* Ta3WTi2C6 [P-1], neutral W-on-Ti antisite, 24-atom cell, from the pure elements: r2SCAN+D3(BJ)-ATM (remark: doubtful: it includes the strain energy of another functional's geometry) defect formation energy 2.55 eV
* BaSn2Ge2 [I4/mmm]: r2SCAN+SOC density of states within about 0.4 eV of the Fermi level 0.356 states/eV per atom
* MnCoAlB₂(010) surface [Amm2], 10.1 Å thick: HSE06 density of states within about 0.2 eV of the Fermi level 0.293 states/eV per atom
* K2MnHgCl6 [P-1], (110) surface, 7.2 Å film: PBEsol (remark: not the ground state) net moment 0.50 μB/atom
* Ga₂Al₃N₅(110) surface [I4/mmm], 8.2 Å thick: PET-OMat-S (machine-learned potential) surface energy 1.01 J/m2
* Pd₂BiO₄ [P-1], lead at the bismuth position, site fraction 1/4: LDA (remark: doubtful: it includes the strain energy of another functional's geometry) substitution energy 0.12 eV
* Nb₂RhCo₂(100) surface [P4/mbm], 6.7 Å thick: r²SCAN surface energy 2.85 J/m2
* In₅As₂Sb₃ [C2/m], neutral indium self-interstitial, calculated in a cell of 30 atoms: HSEsol density of states within about 0.4 eV of the Fermi level 0.383 states/eV per atom
* SrMnPdAs2 [I-4m2]: HSE06 calculated band gap 0.00 eV
* MgCdS₂(010) surface [Pna2₁], 12.2 Å thick: HSE06 electron affinity 3.47 eV
* Ag5ZnAs [P4/mmm]: r2SCAN+SOC density of states within about 0.4 eV of the Fermi level 0.307 states/eV per atom
* CaMg₂Au₂ [I4/mmm], cadmium at the magnesium position, site fraction 1/10: HSE06 substitution energy 0.25 eV
* YBiSe(100) surface [P4/nmm], 8.4 Å thick: PBEsol surface energy 0.50 J/m2
* Cd₃ZnSe₃Te [R3m]: HSE06 lattice constant a 8.661 Å, lattice constant c 10.68 Å
* H₂CoO₂ [P-3m1], isolated sheet, 2 layers thick: rMGGAC net moment 0.60 μB/atom
* ZrAuGa [F-43m]: PBEsol mean electron mass 0.37 m_e
* Ti₂TeSe₆, polonium at the tellurium position in a sheet, site fraction 1/5: mBEEF ionization energy 5.82 eV
* Lu₃Au₃Sb₄ [I-43d], scandium at the lutetium position, site fraction 1/12: HSE06 (remark: doubtful: it includes the strain energy of another functional's geometry) substitution energy 0.44 eV
* Ba₄RhO [P2/m], neutral rhodium vacancy, calculated in a cell of 24 atoms: HSE06 density of states within about 0.4 eV of the Fermi level 0.609 states/eV per atom
* WNi₅PtCu₅ [Cm]: PBEsol energy of mixing from WPt6Cu5 and WNi6Cu5 in the Cmmm structure -2.643 meV/atom
* Zn₅CdS₂SeTe₃ [Cm]: PBEsol energy of formation -0.53 eV/atom
* Hg₂ZnS₃ [C2], copper at the mercury position, site fraction 1/8: r²SCAN lattice constant a 6.428 Å, lattice constant b 4.456 Å, lattice constant c 9.341 Å, mean distance from the doped site to its 2 nearest neighbours 2.206 Å, change in volume per atom -2.725 %
* LaScNiP₂(10-10) surface [P6₃mc], 13.8 Å thick: HSE06 (remark: doubtful: it includes the strain energy of another functional's geometry) surface energy 1.93 J/m2
* Ti₆Pb₂O [P-3m1], germanium at the lead position, site fraction 1/6: HSE06 (remark: doubtful: it includes the strain energy of another functional's geometry) substitution energy -1.08 eV
* Sn₃SiSeO₇ [C2]: r²SCAN density 5.714 g/cm³, mean distance to the nearest neighbour 1.937 Å, lattice constant a 5.906 Å, lattice constant b 9.481 Å, lattice constant c 6.047 Å, β of the conventional cell 99.11 °
* LiScTi₂O₆ [Pmc2₁], magnesium at the lithium position, site fraction 1/4: PET-OMat-S (machine-learned potential) substitution energy -0.41 eV
* InGaAsSb(110) surface [P222₁], 17.3 Å thick: r²SCAN mean distance to the nearest neighbour 2.571 Å, distance between the film's outermost nuclei 16.07 Å, shortest distance between two atoms 2.450 Å
* RuCo₂Cu [I-4m2], neutral copper vacancy, calculated in a cell of 36 atoms: PBEsol (remark: doubtful) density of states within about 0.4 eV of the Fermi level 1.491 states/eV per atom, spin polarisation near the Fermi level -3.32 %, net spin moment of the cell 3.51 μB, largest spin moment on one atom 0.934 μB
* SrRu₂IrGa₄ [R-3m]: r²SCAN lattice constant a 4.215 Å, lattice constant c 27.80 Å
* ScAuIn(10-10) surface [P6₃/mmc], 12.4 Å thick: r2SCAN+D3(BJ)-ATM (remark: doubtful: it includes the strain energy of another functional's geometry) surface energy 1.50 J/m2
* GdNiAl [P-62m], (10-10) surface, 5.9 Å film: HSE06 work function 2.79 eV
* V2CoNi2Si4 [P3m1]: r²SCAN density of states within about 0.2 eV of the Fermi level 0.395 states/eV per atom, spin polarisation near the Fermi level 54.79 %, largest spin moment on one atom 0.739 μB